1. monoclinic zirconium oxide, substitutional Si impurity at the Zr site next to a substitutional Nb impurity at the Zr site, charge 0, spin 1/2, about C1 symmetry, nucleus: Nb with 7 O at 2.00 to 2.51 Å, part of the defect and with the most spin: HSE06 hybrid DFT (remark: transition-metal guests' couplings missed their lab check; the orbital term is left out, and may be large) anisotropic hyperfine constant b of ⁹³Nb (A∥ = a + 2b) 96.4 MHz
2. diffusive transport of tantalum in the bulk of iridium: RPBE (remark: the same calculation in r2SCAN missed its lab check) activation energy of diffusion, Ea, with any defect formation energy included 4.11 eV
3. gas-phase ligand-exchange reaction IrCl3 + SiH2I2 → IrCl2I + SiH2ClI: transition-state theory with Eckart tunneling on ωB97M-V//ωB97X-D3(BJ) (remark: not checked against measurements; overstated, as the saddle lies below the reactants; strong spin-orbit coupling is left out) log10 rate constant (cm3 molecule-1 s-1, 100 °C, high-P limit) -9.9, log10 rate constant (cm3 molecule-1 s-1, 200 °C, high-P limit) -10.7, log10 rate constant (cm3 molecule-1 s-1, 300 °C, high-P limit) -11.5, log10 rate constant (cm3 molecule-1 s-1, 400 °C, high-P limit) -12.1
4. B1-phase ZnO with La occupying 8.33% of the cation sites and 4.17% of the cation sites vacant for charge compensation, stress-free, one quasi-random Zn42La4O48 cell: HSE06 on r²SCAN+rVV10 geometries (remark: not checked against measurements) VBO vs. wurtzite phase, anion-site alignment 0.07 eV, shift of the conduction band minimum from its wurtzite-phase value, referenced to the anions 0.25 eV
5. vacuum-separated HfO2 (100) slab containing 6 cation planes and constructed from the non-centrosymmetric orthorhombic structure (space group Pca2_1), polar axis c, with 1 × (3 O replaced by 2 N) on each face per 25 Å² cell: r²SCAN+rVV10 (remark: not checked against measurements; the k-mesh can miss a band edge) electron affinity from the bulk CBM, averaged over both surfaces 3.25 eV
6. wurtzite aluminium nitride, substitutional Ti impurity at the Al site next to a substitutional O impurity at the N site, charge -1, spin 3/2, about C1 symmetry, nucleus: Al with 1 O at 1.80 Å and 3 N at 1.86 to 1.88 Å, 3.21 Å from the atom with the most spin: r²SCAN on HSE06 geometries ²⁷Al quadrupolar coupling constant 6.63 MHz, integrated spin magnetization in the atom's Voronoi volume 0.012 electrons
7. the aqueous cleavage of the Si-N bond of Si(OSiH3)(NH2)2-NHSiH3 (a cluster model of silicon oxynitride) by HO2⁻ (keeping its O-O bond), 3 further explicit waters, etchant at 1 mol/L, associative path: LC-ωPBE-D3(BJ)/SMD//B3LYP-D4 (remark: this method missed its lab check) ΔGRC relative to isolated reactants (T = 25 °C) 13.0 kJ/mol, Gibbs free energy of the first transition state (Si-O bond formation) relative to the separated reactants at 25 °C 37.9 kJ/mol, ΔG of the first intermediate (adduct) vs. separated reactants at 25 °C 10.3 kJ/mol, ΔG of the second intermediate vs. separated reactants (adduct, 25 °C) 44.4 kJ/mol, Gibbs free energy of TS3 (Si-N bond cleavage) relative to the separated reactants at 25 °C 50.8 kJ/mol, Gibbs energy ΔG of the post-reactive complex relative to the reactants at infinite separation (25 °C) -1.6 kJ/mol
8. MgCp2 adsorbed on bare rutile TiO2(110), coverage 0.87 per nm², reacted: split into MgC5H5 (on O) and C5H5 (on Ti), 5 Mg-C bonds opened: rev-vdW-DF2//r²SCAN+rVV10 (remark: not checked against measurements; depends on the slab's thickness; other products may be lower) E_ads for reactive adsorption from the gas phase (negative if exothermic) -1.66 eV